First-principles data

HSE06 ΔSCF on r2SCAN+rVV10 geometries gives a W atom (in F5W; bonded to 5 F, and to 2 O of the surface) of reacted WF6 (split into F5W (on Al and O) and F (on Al)) on bare amorphous Al2O3 (coverage 0.90 per nm²) (remark: not checked against measurements; one small patch, and a learned potential made the glass; other products may be lower; less sure, as electrons probably drifted into a level that the hole pulls down; less sure for a transition metal in a compound) a core-level W 4f7/2 binding-energy shift (relative to W bonded to 6 F in gaseous WF6) of -2.56 eV. r2SCAN-D4//ωB97X-D3(BJ) predicts that the gas-phase protolysis Ga(CH3)3 + CH3CH(CH3)OH → Ga(CH3CH(CH3)O)(CH3)2 + CH4 (remark: the same calculation in ωB97M-V missed its lab check on activation energies) has an activation enthalpy at 298 K (from separated reactants, singlet path) of 9.9 kJ/mol. DFT-r2SCAN predicts that a Ga atom (bonded to 4 O; 3.62 Å from the defect) at interstitial H (charge -1; as a hydroxyl; nearest metals Ga at 2.5 Å, Ga at 2.6 Å, Ga at 2.8 Å, Ga at 3.0 Å and Ga at 3.2 Å) in amorphous In-Ga oxide (In:Ga = 1:5) (remark: such values missed their lab check; a learned potential made the glass; metals trap two of the electrons, and in HSE06 such forms are almost never as stable as charge +1; includes a lasting rearrangement of the glass) has a quadrupole coupling C_Q of ⁷¹Ga of -19.5 MHz and a field-gradient asymmetry η of 0.53. LAK gives the Si_Ta substitution in the TiN(001)/amorphous Ta₂O₅/TiN(001) sandwich containing 5.2 extra O per nm² (2.7 Å from the electrode's outer plane at interface 1, at a site bonded to 1 N + 6 O, 8.6×10¹³ per cm²) (remark: one site in one model; not checked against measurements) a formation energy at the electrode's Fermi level (against Si and bcc Ta) of 2.05 eV. rev-vdW-DF2 predicts that the reaction Ir(C2H4)2(acac)* → Ir(CH3C(O)CC(CH3)O)(C2H4)2* + H* on Ir(111) precovered with 2.5 acac per nm² (1.61 nm² cell, acac: acetylacetonate) (remark: this method missed its lab check on clean surfaces' barriers; the barrier may be far too high, as the path may not begin at the reactant's lowest pose) has an activation barrier from the adsorbed reactant of 1.20 eV. DFT-r2SCAN gives an O atom (bonded to 2 In and 1 Ga at 1.87 to 2.11 Å) in amorphous indium gallium oxide with an atomic In:Ga ratio of 3:1 (defect-free, quenched sample 6) (remark: such values missed their lab check; a learned potential made the glass) a quadrupole coupling C_Q of ¹⁷O of 3.47 MHz and a field-gradient asymmetry η of 0.66. r2SCAN+rVV10 predicts that HfCp2Me2 adsorbed on bare θ-TaN(0001), ending in Ta (coverage 1.12 per nm², intact) (remark: this method missed its lab check; partly dissociated, with a bond stretched by over 18%; the surface is metastable, as it has a lower form; at best metastable, as a reacted form is lower in r2SCAN+rVV10) has an adsorption energy (negative if bound) of -3.66 eV. r2SCAN on HSE06 geometries predicts that the Ti–Sr complex (Ti_Hf–Sr_Hf) in monoclinic hafnium oxide (charge -1, spin 1/2, about C1 symmetry) (remark: this charge is never the stable one) has a net spin on all the Hf atoms of -0.02 electrons, a net spin on all the O atoms of 1.03 electrons, a net spin on all the Sr atoms of 0.01 electrons and a net spin on all the Ti atoms of -0.02 electrons. PBE0-D3(BJ)/SMD//B3LYP-D4 with 12 explicit outer waters predicts that the reaction [Ga(H₂O)₆]³⁺ + C₅H₈NO₂⁻ ⇌ [Ga(C₅H₈NO₂)(H₂O)₄]²⁺ + 2 H₂O in aqueous solution (ligand, in any protonation state: L-prolinate) (remark: the same calculation in ωB97M-V/SMD missed its lab check; the method's mean absolute error on like measurements is 3.3 log units) has a log10 of the binding constant at 25 °C of 12.3. HSE06 on r2SCAN geometries gives a Ga atom (bonded to 4 O; 3.93 Å from the defect) at an O vacancy holding one H (charge +1; as H on metal; the missing O was bonded to 1 In and 2 Ga; nearest metals Ga at 1.6 Å, In at 2.2 Å, Ga at 2.8 Å, In at 3.4 Å and Ga at 3.6 Å) in amorphous indium gallium oxide with an atomic In:Ga ratio of 1:1 (remark: such values missed their lab check; a learned potential made the glass; includes a lasting rearrangement of the glass) a quadrupole coupling C_Q of ⁷¹Ga of 26.1 MHz. RPBE gives silver solute at the Σ7 CSL symmetric tilt boundary (321)[1̄11] in fcc rhodium (one solute atom per 0.81 nm²) (remark: only its sign in r2SCAN was checked against measurements) a Rice-Wang change in the work of separation per solute atom (negative if embrittling) (solute at its most stable site on either fracture surface) of -1.38 eV. G0W0@ωB97X-D3(BJ)//ωB97X-D3(BJ) gives gaseous Si(NCO)4 (name: tetrakis(isocyanato)silane) a binding energy of occupied level 1 (counted from the highest, with levels of like energy grouped) of 11.6 eV, a binding energy of occupied level 2 (counted from the highest, with levels of like energy grouped) of 12.6 eV, a binding energy of occupied level 3 (counted from the highest, with levels of like energy grouped) of 12.8 eV, a binding energy of occupied level 4 (counted from the highest, with levels of like energy grouped) of 16.6 eV, a binding energy of occupied level 5 (counted from the highest, with levels of like energy grouped) of 16.8 eV and a binding energy of occupied level 6 (counted from the highest, with levels of like energy grouped) of 17.9 eV.